Simulation summary

Q: What does DFT-r2SCAN give for the tetragonal Mn2 Nb1 Ni9 (1 1 3) surface (P4/mmm)?
A: The work function Φ is 4.71 eV.

Task: estimate the DFT-r2SCAN result for the orthorhombic Si1 Y2 Zn5 (1 3 0) surface (Cmcm).
Answer: work function Φ 3.72 eV

Task: estimate the DFT-r2SCAN result for the (101) surface of BaIrGa6 (P4/mmm).
Answer: work function Φ 2.99 eV

Q: What does DFT-r2SCAN give for the cubic BaMoO3 (2 1 0) surface?
A: The work function Φ is 2.37 eV.

Task: estimate the DFT-r2SCAN result for the (013) surface of TiMo3 (Immm).
Answer: work function Φ 3.82 eV

Q: What does DFT-r2SCAN give for the cubic Co1 Mn1 (3 1 0) surface (Pm-3m)?
A: The work function Φ is 3.97 eV.

Task: estimate the DFT-r2SCAN result for the monoclinic Ge2 Mn1 Ni3 (1 0 0) surface (P21/m).
Answer: work function Φ 4.77 eV

Q: What does DFT-r2SCAN give for the L12 hafnium trialuminide (1 1 1) surface?
A: The work function Φ is 4.40 eV.

Q: What does DFT-r2SCAN give for the hexagonal Ge3 Ti3 V2 (0001) surface (P63/mcm)?
A: The work function Φ is 3.74 eV.

Task: estimate the DFT-r2SCAN result for the monoclinic N5 Ti6 (1 0 -1) surface (C2/m).
Answer: work function Φ 2.95 eV

Q: What does DFT-r2SCAN give for the tetragonal Ca3 Hg2 (2 0 1) surface (P4/mbm)?
A: The work function Φ is 3.03 eV.

Task: estimate the DFT-r2SCAN result for the orthorhombic As1 Ge1 La2 (1 1 1) surface (Cmcm).
Answer: work function Φ 3.09 eV